Calculated properties

A Si dopant on an In site (SiIn) in InAuTe2 (R3m) (14.3% Si) was studied in DFT (PBEsol), where its unit-cell edge length a equals 4.541 Å, its c equals 21.66 Å, its average distance from the dopant site to its 4 nearest neighbors equals 2.762 Å and its ΔV_atom/V_atom equals -1.119 %. In5Mg (P-62m) was studied in DFT (PBE), where its unit-cell edge length a equals 5.828 Å and its c equals 5.401 Å. Within DFT (PBEsol), a C dopant on a N site (CN) in WN (P6_3mc) (1 in 18) is found to have a unit-cell edge length a of 2.899 Å, a c of 6.370 Å, an average distance from the dopant site to its 4 nearest neighbors of 2.040 Å and a ΔV_atom/V_atom of 0.416 %. A Sb dopant on a Sn site (SbSn) in SnCdP2 (R3m) (1 in 7) was studied in DFT (PBE), where its unit-cell edge length a equals 4.252 Å, its c equals 20.45 Å, its average distance from the dopant site to its 4 nearest neighbors equals 2.668 Å and its ΔV_atom/V_atom equals 0.662 %. AlGaInAs3 (P3m1) was studied in DFT (PBEsol), where its unit-cell edge length a equals 4.114 Å, its c equals 10.08 Å, its mass density equals 4.904 g/cm^3, its average nearest-neighbor distance ⟨d_NN⟩ equals 2.483 Å and its shortest interatomic distance d_min equals 2.454 Å. Ga substituting for Ge (9-fold site) in Ta5Ge3 (Fmmm) (1 in 12) was studied in DFT (PBE), where its unit-cell edge length a equals 9.431 Å, its length of lattice vector b equals 9.428 Å, its c equals 12.10 Å, its average distance from the dopant site to its 9 nearest neighbors equals 2.664 Å and its ΔV_atom/V_atom equals 0.024 %. SnGe2Si3N8 (Pm) was studied in DFT (PBEsol), where its unit-cell edge length a equals 7.930 Å, its length of lattice vector b equals 3.044 Å and its c equals 7.990 Å. A Mn dopant on a Zn site (MnZn) (site 2 of 4) in Zn4CdMgO6 (P3m1) (25% Mn) was studied in r2SCAN meta-GGA, where its unit-cell edge length a equals 3.316 Å, its c equals 16.17 Å, its average distance from the dopant site to its 4 nearest neighbors equals 2.037 Å and its ΔV_atom/V_atom equals 2.159 %. Within DFT (PBEsol), Ag substituting for Pd in Na2PdC2 (P-3m1) (1 in 6) is found to have a unit-cell edge length a of 4.458 Å, a c of 5.224 Å, an average distance from the dopant site to its 2 nearest neighbors of 1.997 Å and a ΔV_atom/V_atom of 0.217 %. AlGa5Sb6 (Cm) was studied in DFT (PBE), where its unit-cell edge length a equals 22.82 Å, its length of lattice vector b equals 4.405 Å, its c equals 7.610 Å, its mass density equals 5.091 g/cm^3, its average nearest-neighbor distance ⟨d_NN⟩ equals 2.691 Å and its β (conventional cell) equals 109.4 °. Within DFT (PBEsol), a Zn dopant on a Fe site (ZnFe) in NiCoFe (P3m1) (1 in 9) is found to have a unit-cell edge length a of 2.467 Å, a c of 6.094 Å, an average distance from the dopant site to its 12 nearest neighbors of 2.493 Å and a ΔV_atom/V_atom of 0.441 %. A Ni dopant on a Mn site (NiMn) in AlMn2B2 MAB phase (Cmmm) (1 in 10) was studied in DFT (PBE), where its unit-cell edge length a equals 2.903 Å, its length of lattice vector b equals 11.07 Å, its c equals 2.830 Å, its average distance from the dopant site to its 6 nearest neighbors equals 2.149 Å and its ΔV_atom/V_atom equals 0.342 %. Al3YN4 (P3m1) was studied in DFT (PBE), where its unit-cell edge length a equals 3.272 Å and its c equals 10.67 Å. MoW3S4Se4 (Pm) was studied in PBE+D3(BJ), where its unit-cell edge length a equals 5.563 Å, its length of lattice vector b equals 3.216 Å and its c equals 12.49 Å. A Cl dopant on a S site (ClS) in MoSSe (P-6m2) (1 in 8) was studied in PBE+D3(BJ), where its unit-cell edge length a equals 3.220 Å, its c equals 12.40 Å, its average distance from the dopant site to its 3 nearest neighbors equals 2.531 Å and its ΔV_atom/V_atom equals 0.648 %. Within DFT (PBE), a Pb dopant on a Bi site (PbBi) in α-FeBiO3 (1 in 6) is found to have a unit-cell edge length a of 5.599 Å, a c of 13.97 Å, an average distance from the dopant site to its 6 nearest neighbors of 2.566 Å and a ΔV_atom/V_atom of -1.010 %.